With r2SCAN, we obtain for ZnRb₄SbCl₃ in P6₃/mmc an average electron effective mass of 0.08 m_0. With r2SCAN, we obtain for Pt₂CaB in P6₂22 a solar absorptivity of a planar surface of 44 %, a −Re(ε)/Im(ε) at a wavelength of 800 nm of 0.00, a reflectance at 800 nm of 57 %, a daylight transmittance at a film thickness of 10 nm of 25 % and a reflectance difference between polarizations at 800 nm of 4 points. With r2SCAN, we obtain for ordered K₃.₅Li₁.₅Au in Amm2 a magnetic moment per atom of 0.00 μB/atom. With G0W0 with spin-orbit coupling, we obtain for InAlS3 in Cmc21 a calculated E_gap of 3.37 eV. Calculations on ZnKSb in P6̄m2 with r2SCAN with spin-orbit coupling yield a signed inversion gap at the r2SCAN level (positive if normal, negative if inverted) of 0.89 eV. Calculations on NaCaSb in F-43m with r2SCAN yield a ρ of 3.08 g/cm3, a formation energy ΔEcp relative to the most competing phases of 6 meV atom⁻¹ and a cohesion energy of 2.86 eV per atom. With HSE06, we obtain for In2O2(CN2) in P-3m1 a calculated E_gap of 3.32 eV. Calculations on CsB₃H₈ (cesium octahydrotriborate) in Cmc2₁ with r2SCAN yield a magnetic moment per atom of 0.00 μB/atom. Calculations on PbGeO₃ (lead metagermanate) in R3̄ with a calculation of effective masses (r2SCAN on HSE06's structure, without spin-orbit coupling) yield a minimum eigenvalue of the hole effective-mass tensor of 0.68 m_0, an effective hole mass mh* along the direction of largest mass of 1.55 m_0, an energy separation between the highest and second-highest valence bands at the VBM k-point of 0.82 eV, a minimum interband spacing to the next-higher band over near-edge electron states of 0.73 eV and a minimum splitting between the top two valence bands near the VBM of 0.64 eV. With r2SCAN, of the electrons alone, at long wavelengths, we obtain for KBS2 in R-3c a birefringence of 0.349 and a refractive index (RI) of 1.858. With r2SCAN, we obtain for CdZr₃C in Pm3̄m a ΔEf of -0.52 eV per atom. Calculations on TlGe₂I₅ in I4/mcm with r2SCAN+rVV10 yield a volume per atom of 35.7 Å^3/atom. With linear response in PBEsol, we obtain for Ag₂PdH₂ in P3̄m1 a λe-ph of 0.46. Calculations on RuBa₂H₄ in I4/mmm (no spin) with r2SCAN yield a volume per atom of 18.6 Å^3/atom. With r2SCAN, for the best-conducting or the mean polarisation, we obtain for Sn₁₂As₂P₇ in P3m1 a lowest plasmon energy (best-conducting or mean polarization) of 16.52 eV. Calculations on LaH₃ (lanthanum trihydride) in Fm3̄m with HSE06 yield a calculated E_gap of 0.24 eV. In experiments on it, the optical gap is 1.87 eV. Calculations on AgPdNa in Imma with anisotropic Eliashberg theory in PBEsol yield an anisotropic Eliashberg Tc of 0.0 K. Calculations on OsV₃Hf₂ in P6₃/mmc with r2SCAN yield a ΔEf of -0.37 eV per atom. With r2SCAN+rVV10, we obtain for ScNaAs₂O₇ in C2 a magnetic moment per atom of 0.00 μB/atom. Calculations on Cs4MgGe3Cl12 in R3m with r2SCAN, of the electrons alone, at long wavelengths yield a birefringence of 0.037 and a refractive index (RI) of 2.011. With r2SCAN, static, by perturbation theory, we obtain for Be₂(BO₃)(OH)·H₂O in P1 a maximum co-polarised NLO coefficient d in the static limit of 1.33 pm/V and a static Kurtz–Perry effective NLO coefficient dKP of 0.65 pm/V. Calculations on TiZnCu₂S₄ in I4̄2m (temperature: 300) with Boltzmann equation in PET-MAD, on a structure that the potential relaxed and DFT didn't yield a mean LTC at room temperature (phonon Boltzmann equation, machine-learned force field) of 4.79 W m⁻¹ K⁻¹, a lattice contribution to the thermal conductivity at room temperature, maximum over all directions (Boltzmann transport, machine-learnt potential) of 4.83 W m⁻¹ K⁻¹, a lowest principal lattice thermal conductivity (LTC) at room temperature from a phonon BTE calculation with a machine learning potential (MLP) of 4.72 W m⁻¹ K⁻¹, a ratio of κL along the most conductive direction to that along the least conductive at room temperature (Boltzmann transport, ML interatomic potential) of 1.02, an average isotopically pure lattice thermal conductivity at room temperature (BTE, machine-learning potential) of 4.84 W m⁻¹ K⁻¹ and an avg. phonon linewidth/frequency (300 K, BTE, ML potential) of 2.6 %. With r2SCAN, we obtain for NaBiTi₂O₆ (sodium bismuth titanate) in Pmc2₁ a static relative permittivity of 132.0. Experiment gives Bi0.5Na0.5TiO3 (alloy, R3c) a static permittivity of 302.6 (ceramic, at 1 kHz). Calculations on KLaHf2O6 in Cm with r2SCAN yield a ρ of 7.66 g/cm3, a formation energy ΔEcp relative to the most competing phases of -5 meV atom⁻¹ and a cohesion energy of 6.98 eV per atom.